Crystal	Space group	System	Method	Remark	Formation energy per atom [eV atom⁻¹]	observed
As6 C6 Mn2 Ru1	No. 162	-	WC	not the ground state; doubtful: it includes the strain energy of another functional's geometry	1.39	-
Mg1 Pb2 S2 Se2 Sn1	No. 6	-	HSE06	doubtful: it includes the strain energy of another functional's geometry	-0.69	-
Mo2 Se7 Sr3	No. 139	-	GAM	-	-0.56	-
BiSbSeTe2	C2	-	SevenNet-l3i5 (machine-learned potential)	doubtful: it relaxed to a cell whose proportions differ from the given one's by over 8%	-0.15	-
Cr1 Fe2 S4	No. 8	-	MACE-MPA-0 (machine-learned potential)	-	-0.47	-
C3 Ge2 Ta5	No. 166	-	r²SCAN	-	-0.56	-
Ge3 La4 Li4 Si1	No. 5	-	HSE06	-	-0.52	-
CdSiAs2 (cadmium silicon arsenide)	No. 38	-	MS-B86bl	doubtful: it includes the strain energy of another functional's geometry	0.03	CdSiAs2 (I-42d): formation enthalpy = -0.193 eV/atom
Ag1 Cu1 S3 Sc2 Te1	No. 8	-	r²SCAN	-	-1.18	-
Al1 Ga1 N2	No. 186	-	rev-vdW-DF2	-	-0.83	-
O7 Sc2 Zr2	No. 227	-	PBEsol	-	-3.36	-
Al2 As1 Ga2 N2 P1	No. 8	-	TM	doubtful: it includes the strain energy of another functional's geometry	-0.40	-
PtZn	Pmmn	-	vdW-DF-cx	doubtful: it includes the strain energy of another functional's geometry	-0.42	-
VWNbS6	Cm	-	r2SCAN+D3(BJ)	doubtful: it includes the strain energy of another functional's geometry	-1.10	-
Co1 Cs1 O4 Rb2	No. 119	-	PBEsol	-	-1.20	-
Lu3 Nb1 O7	No. 62	-	r²SCAN	-	-3.58	-
YAgAl	Imm2	-	PET-OMat-S (machine-learned potential)	-	-0.46	-
W4AgRhAl6	P-3m1	-	HSE06	doubtful: it includes the strain energy of another functional's geometry	-0.15	-
Bi2 Cs2 Pt1	No. 63	-	WC	doubtful: it includes the strain energy of another functional's geometry	-0.36	-
O8 Zr5	No. 166	-	LDA	doubtful: it includes the strain energy of another functional's geometry	-3.33	-
Cd3 Se1 Te2	No. 71	-	PET-OMAD-S (machine-learned potential)	-	-0.32	-
Mn1 O6 Sr2 Ta1	No. 225	-	PBEsol	doubtful	-2.81	-
As1 In2 Sb1	No. 129	P4/nmm symmetry prior to optimization	PBEsol	-	0.00	-
Fe1 Mn3 Ni6 Pt2	No. 25	-	r²SCAN	-	-0.28	-
MnAu5	Pmmn	-	PBEsol	-	-0.02	-
LaMnIn5	P4/mmm	-	WC	doubtful: it includes the strain energy of another functional's geometry	-0.23	-
Cd2 Ga1 Li1 Te4	No. 121	-	r²SCAN	-	-0.66	-
Al1 Ga2 P3	No. 22	-	r2SCAN-L	doubtful: it includes the strain energy of another functional's geometry	0.02	-
Co4AgSn5	P4/mmm	-	rev-vdW-DF2	doubtful: it includes the strain energy of another functional's geometry	0.13	-
Cl2 F6 Os1	No. 148	-	rev-vdW-DF2	-	-1.37	-
Mo3 Nb1	No. 71	-	PET-OMat-S (machine-learned potential)	-	-0.07	-
Al2 Cu2 Pd2 Ti1 Zr1	No. 115	-	SevenNet-l3i5 (machine-learned potential)	-	-0.57	-